We ran PET-MAD-S 1.6 (machine-learned potential) on CdHg2SeTe2 in Cmc21 and found that its atomic volume is 33.3 Å³ per atom.
We ran r2SCAN+D3(BJ) on a neutral tellurium antisite on the scandium site (site 2 of 2) in Sc₆As₅Te in C2/m (36-atom simulation cell, with respect to the elemental phases) and found that its formation energy is 5.67 eV.
We ran HSE06 on a neutral missing chlorine atom in MnCl₂Br₂ in P1̄ (30 atoms per supercell) and found that its computed largest eigenvalue gap in the neighborhood of the Fermi level is 0.407 eV, its computed ε(lowest unoccupied) − ε(highest occupied) is 0.407 eV, its M_tot per cell is 19 μ_B and its largest single-site spin moment (m_max) is 3.955 μ_B.
We ran HSEsol on neutral interstitial boron in Al₂FeB₂ in P4/mbm (40 atoms per supercell) and found that its density of states within about 0.4 eV of the Fermi energy is 0.140 states/eV per atom, its spin polarization near EF is -7.08 %, its M_tot per cell is 6.75 μ_B and its largest single-site spin moment (m_max) is 1.438 μ_B.
When a neutral missing platinum atom (site 4 of 4) in Cu₂AuPt₉ in P4/mmm (48 atoms per supercell) is calculated with HSE06, the density of states within about 0.4 eV of the Fermi energy is 0.604 states/eV per atom.
We ran r2SCAN on AlGa₅Mg₆ in Immm and found that its formation energy per atom is -0.11 eV per atom.
When a (100)-oriented PdLaGe₂Si surface in I4mm (11.1 Å thick layer) is calculated with HSE12s, the work function Φ is 3.91 eV.
When the (110) surface of Mn2As in F-43m (7.7 Å film) is calculated with PBEsol (remark: doubtful), the average nearest-neighbor distance is 2.331 Å, the vertical distance between the film's topmost and bottommost nuclei is 6.088 Å and the separation of the closest pair of atoms is 2.274 Å.
When Sn₆GaBa₂ in Fm3̄m is calculated with r2SCAN, the formation energy per atom is -0.35 eV per atom.
When ruthenium-site platinum in Al₄Ni₃Ru in Cmmm (1-in-4 replacement) is calculated with r2SCAN, the density of states within about 0.4 eV of the Fermi energy is 0.445 states/eV per atom.
When antimony-site lead in CuAgSb in P4/nmm (1-in-8 replacement) is calculated with optB86b-vdW (remark: doubtful: it includes the strain energy of another functional's geometry), the ΔE_sub is 0.28 eV.
When antimony-site phosphorus (site 2 of 4) in Sb₄Te₃ in R3̄m (1-in-32 replacement) is calculated with HISS, the computed ε(lowest unoccupied) − ε(highest occupied) is 0.079 eV.
We ran HISS on infinite-layer NiLaO₂ and found that its density of states within about 0.4 eV of the Fermi energy is 0.038 states/eV per atom, its spin polarization near EF is 64.97 % and its largest single-site spin moment (m_max) is 1.000 μ_B.
We ran HSE06 on a neutral nickel antisite on the platinum site in Al₃Ni₂PtCo₂ in Cmmm (32-atom simulation cell, with respect to the elemental phases) (remark: doubtful: it includes the strain energy of another functional's geometry) and found that its formation energy is 0.59 eV.
We ran PBEsol on a neutral missing lanthanum atom (site 2 of 2) in ZrScLa₂As₄ in P2/m (32-atom simulation cell, with respect to the elemental phases) and found that its formation energy is 4.75 eV.
We ran r2SCAN on a neutral boron interstitial defect in AlCo₇ in Fm3̄m (32-atom supercell, Al-rich conditions) and found that its formation energy is 1.42 eV.
When A15 Nb3Si in Pm-3n is calculated with SG4, the density of states within about 0.4 eV of the Fermi energy is 1.090 states/eV per atom.
When a (0001)-oriented Co₃Mn surface in R3̄m (9.9 Å thick layer) is calculated with PBEsol, the average nearest-neighbor distance is 2.400 Å, the vertical distance between the film's topmost and bottommost nuclei is 7.834 Å and the separation of the closest pair of atoms is 2.398 Å.
When selenium-site phosphorus (next to 2 Ag, 3 Ca and 1 Y) in AgYCa₂Se₄ in P2/m (1-in-16 replacement) is calculated with PBEsol (remark: doubtful: the moment doesn't fit the electron count, so bands are partly filled on this k-mesh), the M_tot per cell is 0.529 μ_B and the largest single-site spin moment (m_max) is 0.104 μ_B.
When the (110) surface of Sc2ZnGa in Fm-3m (9.3 Å film) is calculated with HISS, the density of states within about 0.2 eV of the Fermi energy is 0.587 states/eV per atom.
When a (101̄1)-oriented RhIr₄ surface in R3̄m (9.3 Å thick layer) is calculated with HSE12s, the density of states within about 0.2 eV of the Fermi energy is 0.899 states/eV per atom.
We ran HSE06 on a (010)-oriented Ti₂V₂O₇ surface in P1̄ (10.0 Å thick layer) and found that its computed band-gap energy is 2.19 eV.
When Al5GaSe6 in Cm is calculated with PET-OMAD-S+D3(BJ) (machine-learned potential), the atomic volume is 23.2 Å³ per atom.
We ran PBEsol on a (101)-oriented Co₂LaAs₂ surface in I4/mmm (3.7 Å thick layer) and found that its surface formation energy is 1.23 J/m².